1. Si dangling bond (backed by two N and one O) near the interface of SiO2 on Si3N4, 0.7 Å into the amorphous Si3N4 from interface 2, total charge +1, reaction: Si-H → bare Si + H on a nearby anion: r2SCAN (remark: one path at one site in one model; not checked against measurements) Ea,rev 2.38 eV
2. fluorinated monoclinic HfO2(-111), with 18.3 F per nm², ligand transfer F* + B(OCH3)3 → OCH3* + BF(OCH3)2, which hands OCH3 to a top Hf atom (originally bonded to 5 F and 3 O), 1.31 nm² cell: HSE06-D3(BJ)//r2SCAN+rVV10 (remark: r2SCAN+rVV10 missed its lab check on barriers; a higher saddle may lie on the way; other bonds change too; the barrier may be largely the molecule's release from another site; the starting site has a lower form; the surface is metastable, as it has a lower form) reverse activation energy from the adsorbed products 0.48 eV
3. clean Ge(111)-2x2, adatom model, reaction PH2C(CH3)3(g) → PH2* + C(CH3)3* (dissociative adsorption; PH2 goes to the Ge rest atom and C(CH3)3 to the Ge adatom) at an adatom and the nearest rest atom (bare Ge and bare Ge), A = 1.66 nm² per surface cell: rev-vdW-DF2//r2SCAN+rVV10 (remark: r2SCAN+rVV10 missed its lab check on barriers; other bonds change too) Ea,rev 1.61 eV
4. Si0.5Ge0.5(100)(2×1) with one F per dimer atom, etch step F(g) → F (on its neighbour Si), with the surface's Si-Si parted (the first reaction of F• near the Ge-Si back bond of (*Ge)(*Si)(*SiF)GeF), near the site: one Si atom starts bonded to Si at 2.34, Si at 2.37, Si at 2.37, Ge at 2.40 Å, 1.22 nm² cell: rev-vdW-DF2//r2SCAN+rVV10 (remark: r2SCAN+rVV10 missed its lab check on barriers; a barrierless path may exist; a lower path may exist; another bond may react more easily; one random arrangement of the alloy; semilocal DFT tends to lower or remove radicals' barriers; the etchant has already bound at the start; the saddle covers only part of the step; the saddle may be that of another motion) reverse reaction barrier 0.40 eV
5. oxygen vacancy close to the interface between amorphous SiO2 and (-201) β-Ga2O3, 0.4 Å into the amorphous SiO2 from interface 1, total charge +2, reaction: H in the O vacancy + H on a nearby anion → the vacancy + H2: HSE06 (remark: one path at one site in one model; an end point may not be fully relaxed; more than one step, with one saddle converged; the products have a lower arrangement; not checked against measurements) Ea,rev 1.07 eV
6. α-cristobalite SiO2(101) with 4.9 single silanols per nm², reaction O-H* + SiMe3Cl + NH3 → O-SiMe3* + NH3·HCl (first ligand exchange), 1.63 nm² cell: RPBE//r2SCAN+rVV10 (remark: r2SCAN+rVV10 missed its lab check on barriers; a higher saddle may lie on the way; the saddle covers only a later part of the step; the saddle covers only part of the step) reverse activation energy from the adsorbed products 1.28 eV
7. otherwise unpassivated InN(10-10) surface, reaction Mg(C5H5)2(g) + NH2* → NH(MgC5H5)* + C5H6(g) (exchange with a surface group; the two bonds swap partners) at a surface In atom, neighbouring N site occupied by H, cell area 1.61 nm²: r2SCAN+rVV10 (remark: not checked against measurements; a higher saddle may lie on the way; a lower path may exist; the saddle covers only a later part of the step; the saddle covers only part of the step; the surface rearranged as it relaxed) reverse activation energy from the adsorbed products 1.32 eV
8. O-vacancy defect near the interface between HfO2 and GaN(0001), 0.8 Å into the amorphous HfO2 from interface 1, the Ga face, (0001), of GaN against HfO2, total charge +1, reaction: H in the O vacancy → the vacancy + H on a nearby anion: HISS (remark: one path at one site in one model; the products have a lower arrangement; not checked against measurements) Ea,rev 0.83 eV, energy of the final state relative to the initial state 1.42 eV
9. Ge3≡Ge• dangling bond near the SiO2/Ge(001) interface, 1.1 Å into the Ge from interface 2, total charge 0, reaction: Ge-H → bare Ge + H in a nearby bond: r2SCAN (remark: one path at one site in one model; the products have a lower arrangement; not checked against measurements) Ea,rev 0.58 eV, energy of the final state relative to the initial state 1.33 eV
10. a Ge dangling bond (backed by two Ge and one Si) near the interface of SiO2 on relaxed Si0.25Ge0.75(001), 0.5 Å into the Si0.25Ge0.75 from interface 2, total charge 0, reaction: Ge-H + H2O → Ge-OH + H2: RPBE (remark: one path at one site in one model; the products have a lower arrangement; not checked against measurements) Ea,rev 0.98 eV, energy of the final state relative to the initial state 1.00 eV
11. amorphous Ta2O5 with 4.7 OH per nm², reaction O-Zr(NMe2)3* + H2O → O-Zr(NMe2)2(OH)* + HNMe2 (co-reactant's ligand exchange; following O-H* + Zr(NMe2)4 → O-Zr(NMe2)3* + HNMe2; the grafted Zr is bonded to two O and one OH of the surface), 1.27 nm² cell: r2SCAN+rVV10 (remark: this method missed its lab check on barriers; a higher saddle may lie on the way; one patch of a glass that a learned potential made; other bonds change too; the reference surface relaxed to a lower form; the starting fragment isn't quite the equation's) reverse activation energy from the adsorbed products 1.82 eV, overall activation energy, largest rise from any state to a later one, with desorption included 0.88 eV
12. a Si dangling bond (backed by two Si and one O) near the interface of HfSiO4 on Si(001), 0.7 Å into the Si from interface 1, the upper (001) face of Si against HfSiO4, total charge 0, reaction: Si-H + H′2 → Si-H′ + HH′: HSE06 (remark: one path at one site in one model; the products have a lower arrangement; this method missed its lab check) Ea,rev 1.91 eV, energy of the final state relative to the initial state 0.16 eV
13. a Ga dangling bond (backed by two Sb and one O) near the interface of Al2O3 on Ga-terminated GaSb(001), 0.2 Å into the GaSb from interface 1, the upper cation-terminated (001) face of GaSb against Al2O3, total charge 0, reaction: Ga• + HF → Ga-F + H: r2SCAN+rVV10 (remark: one path at one site in one model; the released atom ends up bonded, not free; an end point may not be fully relaxed; a higher saddle may be missing; more than one step, with one saddle converged; the path dips below its end; the products have a lower arrangement; not checked against measurements) Ea,rev 0.95 eV
14. near-interface Si dangling bond with three C neighbours in SiO2 on the polar 4H-SiC surfaces, 0.8 Å into the 4H-SiC from interface 1, the Si face, (0001), of 4H-SiC against SiO2, total charge +1, reaction: Si-F → bare Si + F in a nearby bond: HISS (remark: one path at one site in one model; the bonds that change differ from those named; an end point may not be fully relaxed; not checked against measurements) Ea,rev 2.05 eV
15. surface-fluorinated wurtzite ZnO(10-10), θ(F) = 11.9 nm⁻², ligand transfer F* + SiHCl3 → Cl* + SiHFCl2, which hands Cl to a top Zn atom (originally bonded to 4 F and 1 O), surface area of 1.34 nm² per cell: HSE06-D3(BJ)//r2SCAN+rVV10 (remark: r2SCAN+rVV10 missed its lab check on barriers; a higher saddle may lie on the way; the by-product is still bonded; the saddle covers only a later part of the step; the saddle covers only part of the step; the surface is metastable, as it has a lower form) reverse activation energy from the adsorbed products 0.14 eV
16. hydroxylated α-Al2O3 substrate, (0001) face, bridging OH site density 15.3 nm⁻², reaction O-H* + VOCl3 → O-VOCl2* + HCl (first ligand exchange), A = 1.37 nm² per surface cell: RPBE//r2SCAN+rVV10 (remark: r2SCAN+rVV10 missed its lab check on barriers; a higher saddle may lie on the way; the saddle covers only a later part of the step; the saddle covers only part of the step) reverse activation energy from the adsorbed products 0.38 eV
17. pristine In0.5Ga0.5As(110), etch step *AsH2 + *AsH → *As + AsH3(g) (AsH3 forming from AsH2 and a neighbouring AsH; once the site has reacted with 3 HCl), simulation cell of 1.46 nm²: r2SCAN+rVV10 (remark: not checked against measurements; a higher saddle may lie on the way; the alloy is an ordered stand-in; the initial surface may have a lower form; the product's form varies between like surfaces; the saddle covers only a later part of the step; the saddle covers only part of the step) reverse activation energy relative to the adsorbed products 0.56 eV
18. Re(0001) with its terrace covered by 3.8 Br per nm², etch step *ReBr3 + *Br → ReBr4(g) (the Re is an adatom, and takes Br from the terrace), surface area of 1.05 nm² per cell: rev-vdW-DF2//r2SCAN+rVV10 (remark: not checked against measurements; a structure isn't fully relaxed; other bonds change too; the saddle covers only part of the step) Ea,rev (from an intermediate) 0.86 eV
19. a regular Hf-O bond near the interface of amorphous HfO2 on amorphous SiO2 (model 2), 0.9 Å into the amorphous HfO2 from interface 1, total charge 0, reaction: among the atoms of Hf-O + H2, a step that breaks Hf-O and H-H and forms Hf-O, Hf-H, Hf-O and O-H: HISS (remark: one path at one site in one model; a more direct path may be much lower; may include a change elsewhere in the stack; the end differs between HSE06 and r2SCAN; not checked against measurements) Ea,rev 0.55 eV
20. bare (111)B face of InAs reconstructed with 2×2 periodicity, reaction Al(CH3)3(g) → Al(CH3)2* + CH3* (dissociative adsorption) at two atoms of one trimer (bare As and bare As), A = 1.92 nm² per surface cell: RPBE//r2SCAN+rVV10 (remark: r2SCAN+rVV10 missed its lab check on barriers; other bonds change too) Ea,rev 0.00 eV
21. hydroxylated TiO2(001) (anatase), 4.7 terminal OH nm⁻², etch step *Ti + *OH + HI(g) → *Ti-I + H2O(g) (HI turning OH into H2O), surface area of 1.28 nm² per cell: rev-vdW-DF2//r2SCAN+rVV10 (remark: not checked against measurements; a barrierless path may exist; a higher saddle may lie on the way; the saddle covers only a later part of the step; the saddle covers only part of the step; the saddle may be that of another motion) reverse activation energy from the adsorbed products 0.33 eV
22. pristine Cu2O(111), etch step CH2F2(g) → CH2F (on 1 Cu) + F (on 1 Cu), with the surface's Cu-Cu and Cu-Cu formed (CH2F2 breaking its C-F bond), simulation cell of 1.24 nm²: HSE06-D3(BJ)//r2SCAN+rVV10 (remark: not checked against measurements; a higher saddle may lie on the way; the saddle covers only a later part of the step; the saddle covers only part of the step; the surface is metastable, as it has a lower form) Ea,rev 0.64 eV
23. otherwise H-terminated Ge(001)-(2×1), reaction SiH2Cl2(g) → SiH2Cl* + Cl* (dissociative adsorption; SiH2Cl goes to the Ge atom and Cl to the B atom) at the two atoms of one dimer (bare Ge and bare B), A = 2.56 nm² per surface cell: rev-vdW-DF2//r2SCAN+rVV10 (remark: r2SCAN+rVV10 missed its lab check on barriers; its electronic state is in doubt) Ea,rev 1.33 eV
24. O vacancy near the interface of amorphous HfO2 on monolayer MoS2, 1.6 Å into the amorphous HfO2 from interface 2, total charge 0, reaction: the O vacancy + H2 → 2 H on its cations: RPBE (remark: one path at one site in one model; not checked against measurements) Ea,rev 0.58 eV